Calculated properties

beta-PbO (Pbcm, no. 57), freestanding sheet, 2 layers by HSE06@PBE -> electron affinity χ 2.2 eV